First-principles data

According to rev-vdW-DF2, Al₃Ga₂B₃N₈ in P-6m2, no. 187 has a median optical excitation energy of 6.278 eV and a directionally averaged hole effective mass (harmonic mean) of 0.518 m_0.